Y-doped wurtzite AlN with Y on 4.17% of cation sites, fully relaxed, one Al46Y2N48 SQS, uniform switching through the layered hexagonal (P6_3/mmc) structure by GGA-PBEsol (remark: the same calculation in r2SCAN+rVV10 missed its lab check; real films switch at far lower fields) -> intrinsic coercive field from the maximum slope of the switching path, forward 26.2 MV/cm, intrinsic coercive field for backward switching, from the steepest slope of the energy path 26.3 MV/cm
wurtzite AlN co-doped with Mg (25% of cation sites) and Ta (12.5% of cation sites), (0001) thin film, in-plane biaxial strain -2%, one Al30Mg12Ta6N48 quasirandom supercell, homogeneous ferroelectric switching along the path through the planar h-BN-like configuration by r2SCAN+rVV10 (remark: this method missed its lab check; real films switch at far lower fields) -> intrinsic coercive field from the maximum slope of the switching path, forward 32.7 MV/cm, intrinsic coercive field for backward switching, from the steepest slope of the energy path 31.0 MV/cm
cadmium-doped Hf0.5Zr0.5O2 in the polar Pca2_1 phase, Cd on 3.12% of cation sites with compensating V_O on 1.56% of O sites, all stresses relaxed to zero, one SQS model Zr16Hf15CdO63, homogeneous (not domain-wall) switching with polar and spacer layers swapped by r2SCAN+rVV10 (remark: this method missed its lab check; another path to the same state is lower; real films switch at far lower fields) -> intrinsic coercive field from the maximum slope of the switching path, forward 17.7 MV/cm, intrinsic coercive field for backward switching, from the steepest slope of the energy path 14.5 MV/cm
polar Pca2₁ ZrO2 with cation-site Al and anion-site F fractions of 6.25% and 3.12% respectively, unstressed, one Zr30Al2O62F2 SQS, uniform polarization inversion, polar → tetragonal → reversed polar by r2SCAN+rVV10 (remark: this method missed its lab check; real films switch at far lower fields) -> intrinsic coercive field from the maximum slope of the switching path, forward 9.6 MV/cm, intrinsic coercive field for backward switching, from the steepest slope of the energy path 6.4 MV/cm
strontium-doped HfO2 in the polar Pca2_1 phase, Sr on 6.25% of cation sites with compensating V_O on 3.12% of O sites, all stresses relaxed to zero, one SQS model Hf30Sr2O62, homogeneous (not domain-wall) switching with polar and spacer layers swapped by r²SCAN (remark: the same calculation in r2SCAN+rVV10 missed its lab check; real films switch at far lower fields) -> intrinsic coercive field from the maximum slope of the switching path, forward 8.3 MV/cm, intrinsic coercive field for backward switching, from the steepest slope of the energy path 4.9 MV/cm
wurtzite Al0.67Sc0.33N with Y on 8.33% of the cation sites, stress-free, one quasi-random Al28Sc16Y4N48 cell, uniform polarization reversal through the layered hexagonal structure by LDA (remark: the same calculation in r2SCAN+rVV10 missed its lab check; real films switch at far lower fields) -> intrinsic coercive field from the maximum slope of the switching path, forward 8.5 MV/cm, intrinsic coercive field for backward switching, from the steepest slope of the energy path 8.3 MV/cm
Pca2₁ Hf0.5Zr0.5O2 with 6.25% Ge on the cation sites, (001)-oriented film at +1% epitaxial strain, biaxial, one Hf15Zr15Ge2O64 special quasirandom structure, uniform switching through the t-phase by r2SCAN+rVV10 (remark: this method missed its lab check; the tetragonal structure is distorted; real films switch at far lower fields) -> intrinsic coercive field from the maximum slope of the switching path, forward 8.8 MV/cm, intrinsic coercive field for backward switching, from the steepest slope of the energy path 9.1 MV/cm
Pca2₁ HfO2 with 6.25% Si on the cation sites, (001) film, -2% biaxial strain, Hf30Si2O64 SQS cell, homogeneous polarization switching with polar and spacer layers interchanged by GGA-PBEsol (remark: the same calculation in r2SCAN+rVV10 missed its lab check; real films switch at far lower fields) -> intrinsic coercive field from the maximum slope of the switching path, forward 11.8 MV/cm, intrinsic coercive field for backward switching, from the steepest slope of the energy path 12.1 MV/cm
In-doped wurtzite Al0.67Sc0.33N with In on 12.5% of cation sites, fully relaxed, one Al26Sc16In6N48 SQS, uniform switching through the layered hexagonal (P6_3/mmc) structure by LDA (remark: the same calculation in r2SCAN+rVV10 missed its lab check; real films switch at far lower fields) -> intrinsic coercive field from the maximum slope of the switching path, forward 11.0 MV/cm, intrinsic coercive field for backward switching, from the steepest slope of the energy path 10.8 MV/cm
Pca2₁ HfO2 with 50% Zr on the cation sites, all stresses relaxed to zero, one SQS model Hf16Zr16O64, homogeneous (not domain-wall) switching with polar and spacer layers swapped by GGA-PBEsol (remark: the same calculation in r2SCAN+rVV10 missed its lab check; another path to the same state is lower; real films switch at far lower fields) -> intrinsic coercive field from the maximum slope of the switching path, forward 17.1 MV/cm, intrinsic coercive field for backward switching, from the steepest slope of the energy path 16.9 MV/cm
Gd,Ti-codoped polar orthorhombic (Pca2_1) Hf0.5Zr0.5O2 with Gd on 12.5% and Ti on 6.25% of the cation sites and compensating vacancies on 3.12% of the O sites, no applied stress, one quasirandom Hf13Zr13Gd4Ti2O62 supercell, single-domain homogeneous reversal, Pbcm-mediated, O crossing from one side of the cation planes to the other by r²SCAN (remark: the same calculation in r2SCAN+rVV10 missed its lab check; the polar phase is strongly distorted; real films switch at far lower fields) -> intrinsic coercive field from the maximum slope of the switching path, forward 15.6 MV/cm, intrinsic coercive field for backward switching, from the steepest slope of the energy path 22.2 MV/cm
oxygen-deficient ferroelectric o-phase HfO2 (Pca2_1), uncompensated, O-site vacancy fraction 1.56%, (111) film at 0% biaxial strain, Hf32O63 cell, uniform polarization reversal with oxygen crossing the cation planes, through Pbcm by r2SCAN+rVV10 (remark: this method missed its lab check; real films switch at far lower fields) -> intrinsic coercive field from the maximum slope of the switching path, forward 17.5 MV/cm, intrinsic coercive field for backward switching, from the steepest slope of the energy path 17.9 MV/cm
scandium-doped Hf0.5Zr0.5O2 in the polar Pca2_1 phase, Sc on 6.25% of cation sites with compensating V_O on 1.56% of O sites, (001) film, -1% biaxial strain, Hf15Zr15Sc2O63 SQS cell, homogeneous polarization switching with polar and spacer layers interchanged by r²SCAN (remark: the same calculation in r2SCAN+rVV10 missed its lab check; real films switch at far lower fields) -> intrinsic coercive field from the maximum slope of the switching path, forward 11.8 MV/cm, intrinsic coercive field for backward switching, from the steepest slope of the energy path 11.1 MV/cm
wurtzite AlN co-doped with Zn (8.33% of cation sites) and Si (8.33% of cation sites), (0001) thin film, in-plane biaxial strain -1%, one Al40Zn4Si4N48 quasirandom supercell, homogeneous ferroelectric switching along the path through the planar h-BN-like configuration by r²SCAN (remark: the same calculation in r2SCAN+rVV10 missed its lab check; real films switch at far lower fields) -> intrinsic coercive field from the maximum slope of the switching path, forward 42.9 MV/cm, intrinsic coercive field for backward switching, from the steepest slope of the energy path 43.0 MV/cm
strontium-doped HfO2 in the polar Pca2_1 phase, Sr on 3.12% of cation sites with compensating V_O on 1.56% of O sites, (111) film, +3% biaxial strain, Hf31SrO63 SQS cell, homogeneous polarization switching with polar and spacer layers interchanged by r2SCAN+rVV10 (remark: this method missed its lab check; real films switch at far lower fields) -> intrinsic coercive field from the maximum slope of the switching path, forward 10.4 MV/cm, intrinsic coercive field for backward switching, from the steepest slope of the energy path 10.4 MV/cm
polar orthorhombic (Pca21) HfO2 with Gd on 6.25% of the cation sites, Sc on 6.25% of the cation sites and compensating vacancies on 3.12% of the O sites, stress-free, one quasi-random Hf28Gd2Sc2O62 cell, uniform polarization reversal with the polar and spacer layers swapping roles by GGA-PBEsol (remark: the same calculation in r2SCAN+rVV10 missed its lab check; real films switch at far lower fields) -> intrinsic coercive field from the maximum slope of the switching path, forward 9.6 MV/cm, intrinsic coercive field for backward switching, from the steepest slope of the energy path 7.7 MV/cm
polar orthorhombic (Pca21) HfO2 with Sn on 18.8% of the cation sites, stress-free, one quasi-random Hf26Sn6O64 cell, uniform polarization reversal through the tetragonal structure by r2SCAN+rVV10 (remark: this method missed its lab check; the tetragonal structure is distorted; real films switch at far lower fields) -> intrinsic coercive field from the maximum slope of the switching path, forward 19.7 MV/cm, intrinsic coercive field for backward switching, from the steepest slope of the energy path 17.2 MV/cm
polar Pca2₁ Hf0.5Zr0.5O2 with cation-site Y and anion-site F fractions of 6.25% and 3.12% respectively, no applied stress, one quasirandom Hf15Zr15Y2O62F2 supercell, single-domain homogeneous reversal, Pbcm-mediated, O crossing from one side of the cation planes to the other by r2SCAN+rVV10 (remark: this method missed its lab check; real films switch at far lower fields) -> intrinsic coercive field from the maximum slope of the switching path, forward 15.1 MV/cm, intrinsic coercive field for backward switching, from the steepest slope of the energy path 15.1 MV/cm
polar Pca2₁ HfO2 with cation-site Nb and anion-site N fractions of 6.25% and 3.12% respectively, all stresses relaxed to zero, one SQS model Hf30Nb2O62N2, homogeneous (not domain-wall) switching with polar and spacer layers swapped by GGA-PBEsol (remark: the same calculation in r2SCAN+rVV10 missed its lab check; real films switch at far lower fields) -> intrinsic coercive field from the maximum slope of the switching path, forward 14.3 MV/cm, intrinsic coercive field for backward switching, from the steepest slope of the energy path 14.5 MV/cm
polar orthorhombic (Pca21) ZrO2 with Lu on 3.12% of the cation sites and Ta on 3.12% of the cation sites, stress-free, one quasi-random Zr30LuTaO64 cell, uniform polarization reversal with the polar and spacer layers swapping roles by GGA-PBEsol (remark: the same calculation in r2SCAN+rVV10 missed its lab check; another path to the same state is lower; real films switch at far lower fields) -> intrinsic coercive field from the maximum slope of the switching path, forward 15.2 MV/cm, intrinsic coercive field for backward switching, from the steepest slope of the energy path 15.3 MV/cm
lead-doped HfO2 in the polar Pca2_1 phase, Pb on 3.12% of cation sites with compensating V_O on 1.56% of O sites, unstressed, one Hf31PbO63 SQS, uniform polarization inversion, polar → tetragonal → reversed polar by LDA (remark: the same calculation in r2SCAN+rVV10 missed its lab check; the tetragonal structure is no minimum here, so the path may pass by others; real films switch at far lower fields) -> intrinsic coercive field from the maximum slope of the switching path, forward 15.8 MV/cm, intrinsic coercive field for backward switching, from the steepest slope of the energy path 11.0 MV/cm
wurtzite Al0.75Sc0.25N with Ga on 16.7% of the cation sites, stress-free, one quasi-random Al28Sc12Ga8N48 cell, uniform polarization reversal through the layered hexagonal structure by r²SCAN (remark: the same calculation in r2SCAN+rVV10 missed its lab check; real films switch at far lower fields) -> intrinsic coercive field from the maximum slope of the switching path, forward 22.3 MV/cm, intrinsic coercive field for backward switching, from the steepest slope of the energy path 21.7 MV/cm
Lu-doped wurtzite AlN with Lu on 16.7% of cation sites, (0001) thin film, in-plane biaxial strain -3%, one Al40Lu8N48 quasirandom supercell, homogeneous ferroelectric switching along the path through the planar h-BN-like configuration by r²SCAN (remark: the same calculation in r2SCAN+rVV10 missed its lab check; real films switch at far lower fields) -> intrinsic coercive field from the maximum slope of the switching path, forward 50.2 MV/cm, intrinsic coercive field for backward switching, from the steepest slope of the energy path 49.8 MV/cm
polar orthorhombic (Pca21) ZrO2 with Sc on 12.5% of the cation sites and Nb on 12.5% of the cation sites, stress-free, one quasi-random Zr24Sc4Nb4O64 cell, uniform polarization reversal through the tetragonal structure by r2SCAN+rVV10 (remark: this method missed its lab check; real films switch at far lower fields) -> intrinsic coercive field from the maximum slope of the switching path, forward 9.1 MV/cm, intrinsic coercive field for backward switching, from the steepest slope of the energy path 10.0 MV/cm
Al,Ge-codoped polar orthorhombic (Pca2_1) Hf0.5Zr0.5O2 with Al on 6.25% and Ge on 3.12% of the cation sites and compensating vacancies on 1.56% of the O sites, all stresses relaxed to zero, one SQS model Zr15Hf14Al2GeO63, homogeneous (not domain-wall) switching with polar and spacer layers swapped by r2SCAN+rVV10 (remark: this method missed its lab check; real films switch at far lower fields) -> intrinsic coercive field from the maximum slope of the switching path, forward 6.5 MV/cm, intrinsic coercive field for backward switching, from the steepest slope of the energy path 4.2 MV/cm
gadolinium-doped Hf0.5Zr0.5O2 in the polar Pca2_1 phase, Gd on 6.25% of cation sites with compensating V_O on 1.56% of O sites, (001)-oriented film at -2% epitaxial strain, biaxial, one Hf15Zr15Gd2O63 special quasirandom structure, uniform switching through the t-phase by r2SCAN+rVV10 (remark: this method missed its lab check; real films switch at far lower fields) -> intrinsic coercive field from the maximum slope of the switching path, forward 10.8 MV/cm, intrinsic coercive field for backward switching, from the steepest slope of the energy path 6.5 MV/cm
La,Sc-codoped polar orthorhombic (Pca2_1) HfO2 with La on 6.25% and Sc on 6.25% of the cation sites and compensating vacancies on 3.12% of the O sites, no applied stress, one quasirandom Hf28La2Sc2O62 supercell, single-domain homogeneous reversal, Pbcm-mediated, O crossing from one side of the cation planes to the other by r2SCAN+rVV10 (remark: this method missed its lab check; real films switch at far lower fields) -> intrinsic coercive field from the maximum slope of the switching path, forward 17.9 MV/cm, intrinsic coercive field for backward switching, from the steepest slope of the energy path 17.4 MV/cm
Sc-doped wurtzite GaN with Sc on 25% of cation sites, (0001) thin film, in-plane biaxial strain -3%, one Ga36Sc12N48 quasirandom supercell, homogeneous ferroelectric switching along the path through the planar h-BN-like configuration by LDA (remark: the same calculation in r2SCAN+rVV10 missed its lab check; real films switch at far lower fields) -> intrinsic coercive field from the maximum slope of the switching path, forward 46.0 MV/cm, intrinsic coercive field for backward switching, from the steepest slope of the energy path 47.8 MV/cm
wurtzite AlN with Gd on 33.3% of the cation sites, (0001) film at -2% biaxial strain, one quasi-random Al32Gd16N48 cell, uniform polarization reversal through the layered hexagonal structure by GGA-PBEsol (remark: the same calculation in r2SCAN+rVV10 missed its lab check; real films switch at far lower fields) -> intrinsic coercive field from the maximum slope of the switching path, forward 39.6 MV/cm, intrinsic coercive field for backward switching, from the steepest slope of the energy path 38.4 MV/cm
polar orthorhombic (Pca21) Hf0.5Zr0.5O2 with La on 6.25% of the cation sites and compensating vacancies on 1.56% of the O sites, (111) film at -1% biaxial strain, one quasi-random Hf15Zr15La2O63 cell, uniform polarization reversal with oxygen crossing the cation planes, through Pbcm by LDA (remark: the same calculation in r2SCAN+rVV10 missed its lab check; real films switch at far lower fields) -> intrinsic coercive field from the maximum slope of the switching path, forward 16.7 MV/cm, intrinsic coercive field for backward switching, from the steepest slope of the energy path 16.0 MV/cm
ZrO2:(Ga,Nb) in the polar Pca2₁ phase, on 3.12% and 3.12% of cation sites respectively, all stresses relaxed to zero, one SQS model Zr30GaNbO64, homogeneous (not domain-wall) switching with polar and spacer layers swapped by GGA-PBEsol (remark: the same calculation in r2SCAN+rVV10 missed its lab check; another path to the same state is lower; real films switch at far lower fields) -> intrinsic coercive field from the maximum slope of the switching path, forward 13.3 MV/cm, intrinsic coercive field for backward switching, from the steepest slope of the energy path 13.1 MV/cm
Pca2₁ ZrO2 with 6.25% Ce on the cation sites, (111)-oriented film at +2% epitaxial strain, biaxial, one Zr30Ce2O64 special quasirandom structure, uniform switching through the t-phase by GGA-PBEsol (remark: the same calculation in r2SCAN+rVV10 missed its lab check; the tetragonal structure is distorted; real films switch at far lower fields) -> intrinsic coercive field from the maximum slope of the switching path, forward 7.1 MV/cm, intrinsic coercive field for backward switching, from the steepest slope of the energy path 6.7 MV/cm